DFT results

With r²SCAN+U+rVV10, we obtain for FrTlMnCl4 [P21/m] a formation energy per atom of -1.68 eV/atom.

Calculations on Y2AgAl [P4/mmm] with DFT (r2SCAN) yield a formation energy per atom of -0.39 eV/atom.

Calculations on SrCaAuBi [F-43m] with r²SCAN+rVV10 yield a formation energy per atom of -0.93 eV/atom.

With DFT (r2SCAN), we obtain for K3PdHS2O6Cl2 [Cmc21] a formation energy per atom of -1.60 eV/atom.

With r²SCAN+rVV10, we obtain for NaScTe2 [R-3m] a formation energy per atom of -1.41 eV/atom.

Calculations on LaYSe3 [Pmmn] with r²SCAN+rVV10 yield a formation energy per atom of -2.24 eV/atom.

Calculations on Ba2SiSe4 [P21/c] with r²SCAN+rVV10 yield a formation energy per atom of -1.69 eV/atom.

Calculations on C8H14Cl4O5Sn2 [P-1] with r²SCAN+rVV10 yield a formation energy per atom of -0.49 eV/atom.

With r²SCAN+rVV10, we obtain for C12H17NO4 [P-1] a formation energy per atom of -0.30 eV/atom.

With DFT (r2SCAN), we obtain for LaMgCoAl2 [P4/mmm] a formation energy per atom of -0.32 eV/atom.

Calculations on Ti4Zn2In5 [P2/m] with DFT (r2SCAN) yield a formation energy per atom of -0.22 eV/atom.

Calculations on CaCu5Ge2 [Immm] with DFT (r2SCAN) yield a formation energy per atom of -0.16 eV/atom.

With DFT (r2SCAN), we obtain for Y5ZrRu6 [Immm] a formation energy per atom of -0.37 eV/atom.

Calculations on LaAlTe3 [Pnma] with r²SCAN+rVV10 yield a formation energy per atom of -1.13 eV/atom.

Calculations on Ba6IrPdAu2 [R3] with DFT (r2SCAN) yield a formation energy per atom of -0.48 eV/atom.

With DFT (r2SCAN), we obtain for Sr3Ir2Zn4 [C2/m] a formation energy per atom of -0.29 eV/atom.

With DFT (r2SCAN), we obtain for SrFe2B6 [Immm] a formation energy per atom of -0.28 eV/atom.

With DFT (r2SCAN), we obtain for UNp5S6 [C2/m] a formation energy per atom of -2.02 eV/atom.

With DFT (r2SCAN), we obtain for Hf6PtAl2 [P-62m] a formation energy per atom of -0.52 eV/atom.

With DFT (r2SCAN), we obtain for YAgGe2 [P4/mmm] a formation energy per atom of -0.37 eV/atom.

Calculations on Mn6FeSnN2 [P4/mmm] with DFT (r2SCAN) yield a formation energy per atom of -0.29 eV/atom.

Calculations on MgPd2Ga2 [P4/mbm] with DFT (r2SCAN) yield a formation energy per atom of -0.57 eV/atom.

With r²SCAN+U+rVV10, we obtain for K2NaMnCl6 [I4/m] a formation energy per atom of -1.84 eV/atom.

With DFT (r2SCAN), we obtain for Sr4CaSi3 [I4/mcm] a formation energy per atom of -0.51 eV/atom.